{"formula": "low-density amorphous InGaZnO4 (5.24 g/cm³)", "case": "Zn atom (bonded to 4 O at 1.96 to 2.01 Å), quenched structure 8, no defects", "xc": "r2SCAN with semicore states", "remark": "such values missed their lab check; a learned potential made the glass", "⁶⁷Zn NQCC (C_Q) [MHz]": 23.8}
{"formula": "amorphous In-Ga oxide (In:Ga = 1:1)", "case": "metal with a share of the trapped electrons at interstitial H (charge -1; with two electrons trapped on metals)", "xc": "HSE06 on r2SCAN geometries", "remark": "such values missed their lab check, which had only other elements; a learned potential made the glass; some sites may ionize in a larger cell; some sites aren't minima in HSE06; most sites include a lasting rearrangement of the glass; most sites are probably less stable than at charge +1", "mean absolute nuclear quadrupole coupling constant C_Q of indium-115 across 23 sites where that atom is indium [MHz]": 319, "magnitude of the ¹¹⁵In NQCC C_Q, lowest of 23 In-occupied sites [MHz]": 167, "largest absolute ¹¹⁵In quadrupole coupling constant C_Q among 23 sites where the atom is In [MHz]": 466, "standard deviation (1σ) of the magnitude of the ¹¹⁵In quadrupolar coupling constant C_Q over 23 In sites [MHz]": 78, "¹¹⁵In C_Q magnitude (mean of the 5 sites with 3 O neighbors) [MHz]": 408, "¹¹⁵In C_Q magnitude (mean of the 9 sites with 4 O neighbors) [MHz]": 309}
{"formula": "(Sc, Sb) co-doped rutile TiO2 with 2 Sc and 2 Sb on Ti sites in 8 formula units", "case": "lowest-energy config. found, stress = 0, SG C2/m, ideal rutile axes a ≤ b", "xc": "r2SCAN+rVV10", "remark": "not checked against measurements", "a [Å]": 4.659, "b-axis length [Å]": 4.659, "lattice constant c [Å]": 3.058, "V per formula unit [Å³]": 33.18, "max. cell-angle deviation from 90° [°]": 1.5}
{"formula": "the gas-phase reaction CH3NCNCH3 → CH3NCN + CH3", "xc": "a collision-limit estimate on r2SCAN-D4//PBE0-D3(BJ) with Lindemann falloff", "remark": "not checked against measurements", "log10(k_max / s⁻¹) at 300 °C in 100 Pa N2, with k_max an upper bound on the rate constant": -6.0}
{"formula": "the aqueous oxidation of the Ge-H bond of Ge(GeH3)(OH)2-H (a cluster model of germanium) by H2O2", "case": "3 further explicit waters, etchant at 1 mol/L, one-step oxidation", "xc": "LC-ωPBE-D3(BJ)/SMD//B3LYP-D4", "remark": "this method missed its lab check", "complexation free energy at 25 °C (reactant complex minus separated reactants) [kJ/mol]": 19.9, "Gibbs energy barrier at 25 °C measured from the free reactants (Ge-H and O-O bond scission, Ge-O and H-O bond formation, transfer of 4 H) [kJ/mol]": 188.0, "Gibbs free energy of the product complex relative to the separated reactants at 25 °C [kJ/mol]": -360.9}
{"formula": "surface reaction Ir(PF3)3(a) → Ir(PF3)2(a) + PF3(a) over Si-terminated IrSi(011) (axes b < a < c)", "xc": "optB88-vdW//rev-vdW-DF2", "remark": "the same calculation in rev-vdW-DF2 missed its lab check; the saddle has no imaginary mode on a rigid slab", "activation energy from the adsorbed reactant [eV]": 0.74}
{"formula": "beta-trisilicon tetranitride", "case": "Ge dopant on a N site, charge 0, spin 1/2, on the N site with 3 Si at a mean 1.73 Å, about C3h symmetry, nucleus: Si with 4 N at 1.74 to 1.76 Å, 3.37 Å from the atom with the most spin, mean of 6 alike", "xc": "hybrid DFT (HSE06)", "remark": "this charge is never the stable one; the isotropic part lacks core polarization", "weakest principal silicon-29 hyperfine coupling [MHz]": 1.89, "middle principal silicon-29 HFC value by magnitude [MHz]": 2.57, "²⁹Si principal hyperfine coupling constant of largest magnitude [MHz]": 2.82}
{"formula": "clean (001)-oriented C54 TiSi2 surface", "case": "B atom (bonded to 4 H and B, and to Ti of the surface) of intact adsorbed B2H6, adsorbate coverage of 0.64 per nm²", "xc": "PBEsol ΔSCF on r2SCAN+rVV10 geometries", "remark": "its lab check passed, but had no case like this; the thin slab distorts; the surface is metastable, as it has a lower form; at best metastable, as a reacted form is lower", "B 1s core-level binding energy (CLBE, Fermi-level reference, aligned to one measured peak) [eV]": 190.01}
{"formula": "Al(CH3)Cl2 adsorbed on the Al/Sc-terminated Al3Sc(111) surface", "xc": "optB88-vdW//rev-vdW-DF2", "remark": "the same calculation in rev-vdW-DF2 missed its lab check", "surface binding energy of the adsorbate, Eb (negative if bound) [eV]": -1.73, "ΔE_form (ref. Al(s), CH4(g), HCl(g), H2(g)) [eV]": -3.51}
{"formula": "free-standing β-Ga2O3 (100) slab (C2/m phase) with 6 cation layers", "case": "indexed on a 12.2 × 3.0 × 5.8 Å cell, 2×1 cell, with 1 × (3 O replaced by 2 N) on each face per 35 Å² cell", "xc": "r2SCAN+rVV10", "remark": "not checked against measurements", "mean QTAIM charge of the cations in cation plane 1 from the surface (top and bottom averaged) [e]": 1.74, "mean QTAIM charge of the cations in cation plane 2 from the surface (top and bottom averaged) [e]": 1.95, "mean QTAIM charge of the cations in cation plane 3 from the surface (top and bottom averaged) [e]": 1.95}
{"formula": "CH3CO(a) → CH3C(a) + O(a) on the Al-terminated (100) face of RuAl", "xc": "optB88-vdW//rev-vdW-DF2", "remark": "not checked against measurements", "ΔE of reaction with adsorbates at infinite separation [eV]": 0.09}
{"formula": "Ia-3 phase of In2O3 with hafnium incorporated at 3.12% of its indium sites (9.5×10²⁰ dopants per cm³)", "case": "uncharged dopants in a regular array, each next to 6 oxygen atoms, r2SCAN lattice as before doping, point symmetry 2 at the dopant, SOC ignored", "xc": "TASK on r2SCAN geometries", "remark": "the same calculation in HSE06 missed its lab check; another form is close in energy, and other methods may prefer it", "calculated band-gap change ΔEg for jellium electron doping of the pure host to the same carrier concentration [eV]": -0.053, "absorption-edge blueshift for the pristine host with as many added electrons and a uniform compensating background [eV]": 1.084, "m*_opt (undoped host + jellium, same electron concentration) [m0]": 0.395, "unscreened plasma energy ħω_p of the undoped host at the same electron density in jellium [eV]": 1.83}
{"formula": "(Be, H) co-doped anatase TiO2 (1 Be_Ti + 2 H_i in 8 f.u.)", "case": "space group P1, fully optimized lattice, most stable atomic arrangement found", "xc": "HSE06 on r2SCAN+rVV10 geometries", "remark": "not checked against measurements", "calculated energy gap [eV]": 3.91}
{"formula": "gas-phase reaction ScCl2(OtBu) → ScCl2 + OtBu", "xc": "ωB97M-V//PBE0-D3(BJ)", "remark": "not checked against measurements; unsure, as CCSD(T) disagrees", "bond dissociation enthalpy, ΔH_298 [kJ/mol]": 488.5, "ΔG (298 K, 1 bar) [kJ/mol]": 441, "ΔG (500 K, 1 bar) [kJ/mol]": 406, "ΔG (700 K, 1 bar) [kJ/mol]": 371}
{"formula": "AlH3 + CoCl2 → AlH3Cl + CoCl reaction with all species adsorbed on Al/Co-terminated CoAl(110)", "xc": "optB88-vdW//rev-vdW-DF2", "remark": "this method puts whole depositions too far uphill; the program warned about an electronic state", "ΔE of reaction with adsorbates at infinite separation [eV]": -0.46}
{"formula": "amorphous In-Ga-Zn oxide (In:Ga:Zn = 1:3:6)", "case": "In atom (bonded to 5 O at 2.05 to 2.19 Å), defect-free, quenched sample 1", "xc": "DFT (r2SCAN)", "remark": "such values missed their lab check, which had only other elements; a learned potential made the glass", "C_Q(¹¹⁵In) [MHz]": -197, "EFG asymmetry parameter η": 0.80}
{"formula": "gas-phase dissociation Si(iPr)Cl3⁻ → SiCl3 + iPr⁻", "xc": "ωB97M-V//ωB97X-D3(BJ)", "remark": "not checked against measurements", "reaction energy for dissociation at 0 K [eV]": 4.33}
{"formula": "wurtzite AlN co-doped with Zn (8.33% of cation sites) and Zr (8.33% of cation sites)", "case": "fully relaxed Al40Zn4Zr4N48 supercell, one special quasi-random structure", "xc": "DFT-PBEsol", "remark": "not checked against measurements", "lattice constant a [Å]": 3.171, "c [Å]": 5.015}
{"formula": "amorphous HfO2 with 6.7 OH per nm²", "case": "reaction C6H11O* + H2O → C6H12O + OH* at a full inhibitor layer of 3-hexyne (bound by hexyne + H* → C6H11*; 2.5 per nm²), 1.19 nm² cell, gas at 10 Pa", "xc": "transition-state theory on r2SCAN+rVV10", "remark": "this method missed its lab check on layers' densities and losses; one patch of a glass that a learned potential made", "Arrhenius Ea of the reaction from the adsorbed state at 250 °C [eV]": 0.79, "log₁₀ of the Arrhenius prefactor for the surface reaction starting from the adsorbed state, in s⁻¹, at 250 °C": 12.8, "decadic logarithm of the rate coefficient in s⁻¹ for reaction out of the adsorbed state at 250 °C": 5.2, "log10 kr (reverse reaction, kr in s⁻¹) at 250 °C": 13.0, "Arrhenius desorption energy E_des of the gaseous product, T = 250 °C [eV]": 0.60, "log10(ν_des / s⁻¹) of the gaseous product at 250 °C": 18.3}
{"formula": "bare Ru(0001)", "case": "C atom (in C4H11OSi; bonded to 3 H and Si) of reacted SiMe3(OEt) (split into C4H11OSi (on Ru) and CH3 (on Ru)), coverage 0.99 per nm²", "xc": "PBEsol ΔSCF on r2SCAN+rVV10 geometries", "remark": "not checked against measurements; other products may be lower", "core-level C 1s binding-energy shift (relative to C bonded to 3 H and Si in gaseous SiMe3(OEt), after adding the adsorbate-free surface's work function) [eV]": -1.26}
{"formula": "gas-phase reaction ScCp2(SMe) → ScCp2 + SMe", "xc": "a collision-limit estimate on PBE0-D3(BJ)", "remark": "not checked against measurements", "upper-bound log10 k(p→∞) at 200 °C, with k in s⁻¹": -18.0, "upper-bound log10 k(p→∞) at 300 °C, with k in s⁻¹": -11.6, "upper-bound log10 k(p→∞) at 400 °C, with k in s⁻¹": -7.0}
{"formula": "aluminum-doped wurtzite Ga0.75Sc0.25N (25% of cation sites)", "case": "no applied stress, one SQS realization with cell contents Ga24Sc12Al12N48, uniformly poled (one domain)", "xc": "hybrid DFT (HSE06)", "remark": "not checked against measurements", "stress-form piezoelectric constant (e33) [C/m2]": 1.72, "stress-form piezoelectric constant (e31) [C/m2]": -0.56, "stress-form piezoelectric constant (e15) [C/m2]": -0.26, "clamped-film piezoelectric coefficient e31,f [C/m2]": -1.34}
{"formula": "wurtzite AlN with Hf on 4.17% of the cation sites and C on 4.17% of the anion sites", "case": "stress-free, one quasi-random Al46Hf2C2N46 cell, single domain", "xc": "DFT (LDA)", "remark": "the same calculation in r2SCAN+rVV10 missed its lab check", "d33 piezoelectric coefficient [pm/V]": 8.4, "d31 piezoelectric coefficient [pm/V]": -3.2, "d15 piezoelectric coefficient [pm/V]": -2.8, "effective piezoelectric coefficient d33,f of a clamped film along c [pm/V]": 6.22}
{"formula": "zinc-blende GeSi", "sg": "F-43m", "case": "Zn on Ge's site, ordered model, charge -2, no free-carrier scattering, 1e20 defects/cm³, 300 K, relaxation-time approximation", "xc": "HSE06 (partly with r2SCAN force constants) + T-matrix and Boltzmann transport", "remark": "the same calculation in r2SCAN missed its lab check on dopants that give free carriers; the real, disordered material conducts heat much less well", "frequency below which phonons contribute 50% of κL [THz]": 1.8, "cutoff phonon mean free path for 50% accumulation of κ_lat [nm]": 910}